Compound  Space group  System  Method  Remark  Surface formation energy [J/m2]
Ca3RuO6  P21/c  (11-1) surface  DFT-r2SCAN  -  1.1
ZrCo6Ge6  P6/mmm  (11-23)-oriented surface, without spin polarization  DFT-r2SCAN  -  1.9
NdNb2O6F  Imma  (112) surface  DFT-r2SCAN  -  0.9
RuNbO4  C2/m  (2 0 1)-oriented surface  DFT-r2SCAN  -  0.9
Bi14O20(SO4)  Cm  (20-1) surface  r2SCAN+rVV10  -  0.5
MgTe6O13  R-3  (11-20)-oriented surface  DFT-r2SCAN  -  0.4
V8MoTc2  C2/m  (1 1 2)-oriented surface  DFT-r2SCAN  -  2.9
LiH2AsO4  Pna21  (1 1 0)-oriented surface  DFT-r2SCAN  perhaps lowered by a distortion  0.4
A15 Ta3Sn  -  (2 1 1)-oriented surface  DFT-r2SCAN  -  2.0
PbSnTe2  P4/mmm  (001) surface  r2SCAN+rVV10  -  0.3
Fe5AlSi4  P212121  (0 1 2)-oriented surface  DFT-r2SCAN  -  2.1
Sb2C4O5F12  C2/c  (010) surface  r2SCAN+D4  -  0.1